Simulation summary

Compound, Symmetry, Method, Volume [Å³/atom]
monoclinic RaSiO4H2, "P21/c, monoclinic", DFT (r2SCAN), 13
CaIrGa5, P4/mmm, DFT (r2SCAN), 18
orthorhombic Sn2RhLa, "Cmcm, orthorhombic", DFT (r2SCAN), 25
hexagonal Hf2CSe, "P63/mmc, hexagonal", DFT (r2SCAN), 16
tetragonal Ga4Mn2Hf, "I4/mmm, tetragonal", DFT (r2SCAN), 15
rhombohedral MoMn2CaRa4O12, "R3m, rhombohedral", r2SCAN+U, 15
orthorhombic NiYGe2, "Immm, orthorhombic", DFT (r2SCAN), 17
cubic PdBiSe, "F-43m, cubic", DFT (r2SCAN), 23